Ga2 Hf1 Zn1 in P4/mmm, No. 123; LDA; cell volume per atom: 15.4 Å^3/atom
NiAs-type ScTe; HSE06; cell volume per atom: 25.3 Å^3/atom
NaSr2LaSe4 in P2/m, -1.5% biaxial strain in the (001) plane, other dimensions held; M06-SX; calculated lowest direct bandgap: 2.413 eV
Fe1 Li1 O6 Zr2 in R3, No. 146; PBEsol; compression modulus: 134 GPa
PdCo8 in I4/mmm; PBEsol+SOC; near-Fermi-level density of states (DOS, window half-width ≈ 0.2 eV): 1.115 states/eV per atom; maximum atom-resolved spin moment: 1.698 μB; maximum on-site orbital magnetic moment (absolute value): 0.081 μB
zinc-blende ZnSe, under uniaxial strain of +2.25% in the [110] direction, other dimensions fixed; r2SCAN; average nearest-neighbor distance: 2.465 Å; shortest bond length from Se to its first coordination sphere: 2.465 Å; maximum distance from Se to its first-shell neighbors: 2.479 Å
Mg1 Te1 in R-3m, No. 166; MACE-MPA-0+D3(BJ) (machine-learned potential); lowest Γ-point phonon frequency excluding acoustic modes (imaginary reported as negative): 63.65 cm-1
In4TeS3 in Pm; AM05 (remark: doubtful: it includes the strain energy of another functional's geometry); energy relative to the composition-weighted average of InS and InTe in their Pnnm forms: 24.91 meV atom⁻¹